First-principles data

BaGd2S4 (space group Pnma) (absolute temperature 300 K) was studied in r2SCAN+rVV10, where its frequency at 50% cumulative lattice thermal conductivity for 100 nm grains equals 57 cm^-1 and its frequency at 90% cumulative lattice thermal conductivity for 100 nm grains equals 109 cm^-1.

Within r2SCAN meta-GGA, BLiO2 (space group P2_1/c) is found to have a ν of the strongest IR band of 1143 cm^-1, a maximum IR mode intensity of 1029 km/mol, a sum of IR intensities of 3067 km/mol and a highest longitudinal-optic (LO) polar mode frequency of 1604 cm^-1.